According to DFT-HSE06, a silicon monovacancy near the interface of Si$_4$O$_5$N$_2$ with the (001) face of silicon (depth 1.8 Å in Si (interface 2), site coordinated by 4 Si) (remark: one site in one model; one charge is only metastable; includes a wider rearrangement of the stack; not converged with the cell's size; this method missed its lab check) has a thermodynamic charge-state transition energy (+1/0) measured from the valence band top of amorphous Si$_4$O$_5$N$_2$ of 2.03 eV, a trap depth below the conduction band of amorphous Si$_4$O$_5$N$_2$, +1/0 transition of 3.97 eV, a (-1/-2) charge transition level above the Si VBM of 1.25 eV, a (-1/-2) charge transition level below the CBM of Si of -0.12 eV, a thermodynamic charge-state transition energy (-1/-2) measured from the valence band top of amorphous Si$_4$O$_5$N$_2$ of 3.46 eV and a trap depth below the conduction band of amorphous Si$_4$O$_5$N$_2$, -1/-2 transition of 2.54 eV.